When W3V4Ta (Pmmm, No. 47) is calculated with r2SCAN, the enthalpy of formation is -0.05 eV per atom.